Formula & Symmetry & Theory & E_f [eV/atom] \\
\hline
In3 La3 Rh1 Sn2 & P6̄2m & r2SCAN meta-GGA & -0.8 \\
Cu1 Fe3 Ni12 & P4/mmm & r2SCAN meta-GGA & -0.1 \\
Mg1 O9 Sr3 Tc2 & P3̄m1 & r2SCAN meta-GGA & -2.6 \\
Al3 La5 Pt2 & Cmcm & r2SCAN meta-GGA & -0.8 \\
Ca2 O6 Rb2 U1 & C2/m & r2SCAN meta-GGA & -2.9 \\
Cl8 Cs6 Pb1 & R3̄ & r2SCAN+rVV10 & -2.1 \\
Bi4 In2 Ra3 & C2/m & r2SCAN+rVV10 & -0.7 \\
Pt2 Sn3 Sr3 & C2/m & r2SCAN meta-GGA & -0.8 \\
Ge1 Te3 Tl2 & Pnma & r2SCAN+rVV10 & -0.2 \\
Hf1 O4 Sr2 & Pbam & r2SCAN meta-GGA & -3.4 \\
RhSbTe & Pca21 & r2SCAN meta-GGA & -0.6 \\
Ce2TaWN6 & P21/c & r2SCAN meta-GGA & -1.4 \\
Cu1 Ga2 Pd1 Sc4 & R3̄m & r2SCAN meta-GGA & -0.6 \\
C₃₆H₂₆S₄ & P1̄ & r2SCAN+rVV10 & 0.1 \\
Mn1 Pd2 Pt8 & C2/m & r2SCAN meta-GGA & -0.2 \\
Ca2Pd2In3 & C2/m & r2SCAN meta-GGA & -0.7 \\